With hybrid DFT (HSE06), we obtain for IrV<sub>11</sub> in Immm a calculated band gap of 0.00 eV. With hybrid DFT (HSE06), we obtain for ZnAg<sub>2</sub>SiS<sub>2</sub>Se<sub>2</sub> in C2 a calculated direct band gap of 2.015 eV. Calculations on HgZn7S7Se in P3m1 with hybrid DFT (HSE06) yield a calculated direct band gap of 1.201 eV and an optical transition energy (median) of 6.947 eV. With r2SCAN+rVV10, we obtain for C<sub>6</sub>H<sub>23</sub>N<sub>3</sub>NiO<sub>7</sub>Se in P-1 a formation enthalpy of -0.54 eV/atom. Calculations on Mn<sub>2</sub>LuK<sub>3</sub>O<sub>7</sub> in P6<sub>3</sub>/mmc with DFT (r2SCAN) yield a net magnetic moment μ of 0.46 μ_B/atom. Calculations on ordered Zn<sub>0.5</sub>Cd<sub>0.5</sub>Se<sub>2</sub> in P2<sub>1</sub>/c with CAM-B3LYP yield a calculated band gap of 4.37 eV. Calculations on beta-oxygen in R-3m (at 0.5 GPa) with TPSS yield a net magnetic moment μ of 1.00 μ_B/atom. With hybrid DFT (HSE06), we obtain for GdPtAl4Ge2 in R-3m a volume per atom of 19.6 A^3/atom. With DFT (PBEsol), we obtain for ScB<sub>3</sub>N<sub>4</sub> in P-43m a Voigt–Reuss–Hill shear modulus of 70.01 GPa, a Young's modulus (Voigt–Reuss–Hill average) of 193.4 GPa, a stiffness matrix element C11 of 400.9 GPa, a stiffness matrix element C12 of 207.4 GPa and a stiffness matrix element C44 of 56.24 GPa. With PET-MAD-S 1.6 (machine-learned potential), we obtain for RbCuGeF6 in P312 a volume per atom of 17.0 A^3/atom. With GW (G0W0@HSE06), we obtain for La<sub>2</sub>GeBr<sub>2</sub> in P-3m1 a calculated direct band gap of 0.945 eV. Calculations on P<sub>4</sub>Se<sub>2</sub>S<sub>3</sub> in C2/c (in the As<sub>4</sub>Se<sub>2</sub>S<sub>3</sub> lattice) with HSEsol (remark: doubtful) yield an optical extinction coefficient at a wavelength of 589 nm of 0.647. With DFT (PBEsol), we obtain for Fe6CoNi5 in P2/m (at 9 GPa) a maximum distance from Fe to its first-shell neighbors of 2.457 Å and a ΔV/V of -4.020 %. With hybrid DFT (HSE06), we obtain for PbInZn<sub>4</sub>Hf<sub>6</sub> in I4/mmm (+2% isotropic strain within the (001) plane) a calculated band gap of 0.00 eV. With BLYP, we obtain for BiMgKF<sub>6</sub> in P312 (at 3 GPa) an orientationally averaged effective hole mass (harmonic average) of 4.526 m0. Calculations on Sn<sub>4</sub>CuPd<sub>2</sub>Ni in C2/m with HISS yield a volume per atom of 18.7 A^3/atom.